{"compound": "Zn2ZrO4", "space_group": "P4322", "method": "DFT (r2SCAN)", "B0 [GPa]": 159}
{"compound": "CaSc2Te4", "space_group": "P2/m, #10", "method": "r²SCAN+rVV10", "average volume per atom [Å^3/atom]": 31}
{"compound": "delafossite CuGaO2", "space_group": "R-3m, #166", "method": "DFT (r2SCAN)", "E_form [eV/atom]": -1.5}
{"compound": "YCuAl", "space_group": "P-62m", "method": "DFT (r2SCAN)", "calculated electronic band gap [eV]": 0.0}
{"compound": "YAl2Ge2", "space_group": "P-3m1, #164", "method": "DFT (r2SCAN)", "E_form [eV/atom]": -0.5}
{"compound": "Co2RhS4", "space_group": "Imma", "system": "(031) surface", "method": "DFT (r2SCAN)", "E_surf [J/m²]": 1.1}
{"compound": "Ca2ScSbO6", "space_group": "P21/c", "method": "DFT (r2SCAN)", "B0 [GPa]": 163}
{"compound": "NaLaTa2O7", "space_group": "I-4m2, #119", "method": "DFT (r2SCAN)", "calculated electronic band gap [eV]": 2.8}
{"compound": "Fe13Rh3", "space_group": "P4/mmm, #123", "system": "(2 1 0) facet", "method": "DFT (r2SCAN)", "E_surf [J/m²]": 2.5}
{"compound": "Sr2CeTaO6", "space_group": "C2/m, #12", "method": "r²SCAN+U", "remark": "the magnetic order is undecided", "net magnetization [μB per atom]": 0.1}
{"compound": "Pd5TlSe", "space_group": "P4/mmm", "method": "DFT (r2SCAN)", "average volume per atom [Å^3/atom]": 17}
{"compound": "La12Ni6Ga", "space_group": "Im-3, #204", "method": "DFT (r2SCAN)", "average volume per atom [Å^3/atom]": 28}
{"compound": "GaAl3N4", "space_group": "Pm", "method": "r²SCAN, from the elastic constants", "longitudinal sound velocity vl (polycrystalline average) [km s⁻¹]": 9.68, "polycrystalline shear wave velocity vs [km s⁻¹]": 5.62, "elastic Debye temperature [K]": 843}
{"compound": "Cs2CoF6", "space_group": "Fm-3m, #225", "system": "(5 5 1) facet, non-spin-polarized", "method": "DFT (r2SCAN)", "work function Φ [eV]": 7.1}
{"compound": "Ca2FeAlO5", "space_group": "Ima2", "system": "(110) surface", "method": "DFT (r2SCAN)", "remark": "may be polar", "E_surf [J/m²]": 1.4}
{"compound": "Sc2CoIn", "space_group": "P4/mmm, #123", "method": "DFT (r2SCAN)", "remark": "the magnetic order is undecided", "largest atomic magnetic moment [Bohr magnetons]": 1.58, "magnetic polarization J [T]": 0.15, "absolute spin polarisation at the Fermi level [%]": 9, "energy gain of the FM state over the most stable alternative spin configuration [meV per magnetic atom]": 3}